Simulation summary

a slab model of the orthorhombic Pca21 Hf0.5Zr0.5O2 (001) surface (free-standing, 6 cation layers) (polar axis c, Hf and Zr in alternate planes, 1×2 cell, with 2 × (OH⁻ added on the positive face and H⁺ added on the negative face), doped with 2 N for O and 1 O vacancy per 53 Å² cell, dopants in the middle layers) was studied in one-shot HSE06 on r²SCAN+rVV10 orbitals and geometries (remark: not checked against measurements; includes the doped film's leaving its phase; sensitive to the arrangement of H; the k-mesh can miss a band edge), where its IP of the P+ surface equals 6.34 eV, its ionization energy (IE) at the face with negative polarization charge equals 7.21 eV, its electron affinity (positive polarization face) equals 2.21 eV, its electron affinity χ of the negatively poled surface equals 3.08 eV and its calculated energy gap (counting any surface states) equals 4.1 eV.
a slab model of the orthorhombic Pca21 HfO2 (010) surface (free-standing, 12 cation layers) (polar axis along c, clean surfaces) was studied in r²SCAN+rVV10 (remark: the same calculation in HSE06 missed its lab check; the k-mesh can miss a band edge), where its ionization energy from the bulk VBM averaged over both surfaces equals 7.75 eV.
Within one-shot HSE06 on r²SCAN+rVV10 orbitals and geometries, a slab model of the orthorhombic Pca21 ZrO2 (101) surface (free-standing, 8 cation layers) (polar along c, added Cl⁻/H⁺ ion pairs at 1 per 37 Å² cell, anion on the positive face and cation on the negative) (remark: not checked against measurements; sensitive to the arrangement of H; the k-mesh can miss a band edge) is found to have an IP of the P+ surface of 7.95 eV, an ionization energy (IE) at the face with negative polarization charge of 6.80 eV, an electron affinity (positive polarization face) of 2.74 eV, an electron affinity χ of the negatively poled surface of 1.60 eV and a calculated energy gap (counting any surface states) of 5.2 eV.